Calculated properties

Formula  Space group  Theory  Volumetric mass density [g cm⁻³]  Mean nearest-neighbour (NN) spacing [angstrom]  Cell parameter a [angstrom]  c-axis length [angstrom]  Average bond length from Zr to its 6 closest atoms [angstrom]
WZrN2  No. 187  PBEsol  11.46  2.195  2.931  5.900  2.354